Simulation summary

crystal & symmetry & case & functional & remark & result \\
\hline
SnSi$_{5}$C$_{6}$ & P3m1 & -2.4% biaxial strain in the (0001) plane & PBE & - & lattice parameter along the a axis 3.100 angstrom; unit-cell edge length c 15.77 angstrom; density ρ 4.192 g/cm³; average distance from each atom to its closest neighbor 1.897 angstrom; d$_{min}$(Si–first shell) 1.847 angstrom; largest Si–ligand distance in the first coordination shell 1.901 angstrom \\
B20 NiSi & - & +1.2% uniaxial strain along [111] & PBE & - & N(E) within ~0.2 eV of E$_{F}$ 0.342 states/eV per atom \\
Ir$_{2}$PtNiSi$_{4}$ & Pm & -1.2% uniaxial strain along [100] & PET-OMat-S (machine-learned potential) & - & strain energy per atom 1.444 meV atom⁻¹; σ (uniaxial, tension positive) -2.803 GPa \\
NaLuTi2O6 & Amm2 & at 7.5 GPa & r2SCAN+rVV10 & - & hole eff. mass (directional harmonic avg.) 1.374 m0 \\
InGaAlN3 & Cc & +2.4% biaxial strain in the (100) plane, other dimensions held & HSE06@PBE & - & theoretical direct band gap 2.491 eV \\
BiPCr$_{2}$O$_{6}$ & R3 & - & PET-OMat-S (machine-learned potential) & not the ground state & elastic modulus C$_{44}$ 13.90 GPa \\
W$_{2}$Se$_{3}$S & - & 2D slab & HSE06@PBE & - & theoretical energy gap 2.19 eV \\
MoReS$_{4}$ & P-6m2 & - & PBE+D3(BJ) & - & N(E) within ~0.2 eV of E$_{F}$ 0.578 states/eV per atom \\